DFT (PBEsol) run on alpha-ZrSi (Pnma), (100) surface, 6.9 Å film finished: E_vac − E_F = 2.76 eV
RPBE run on ordered BaZr₀.₅Ti₀.₅O₃ (Amm2), Ta_Ti center, 1 in every 4 substituted (remark: doubtful: it includes the strain energy of another functional's geometry) finished: substitution energy = 1.18 eV